First-principles data

- ZnSe (F-43m) with 6.25% of the Se atoms replaced by Sb (1.4×10²¹ cm⁻³), neutral dopants in a periodic supercell, undoped r2SCAN lattice parameters, without SOC: HSE06 on r2SCAN geometries (remark: not checked against measurements; its carriers are neither clearly free nor bound) shift of the conduction band edge on doping (aligned at the host's cores) 0.188 eV, spectral weight kept by the conduction band edge 95 %, share of the conduction band edge on Sb 3.1 %
- zinc-doped c-BN (F-43m) (Zn on 3.12% of B sites, 2.7×10²¹ Zn atoms per cm³), neutral dopants in a periodic supercell, undoped r2SCAN lattice parameters, without SOC: TASK on r2SCAN geometries (remark: not checked against measurements; its carriers are neither clearly free nor bound) shift of the conduction band edge on doping (aligned at the host's cores) 0.121 eV, spectral weight kept by the conduction band edge 96 %, share of the conduction band edge on Zn 4.7 %, spin splitting of the conduction band edge (minority minus majority) 0.006 eV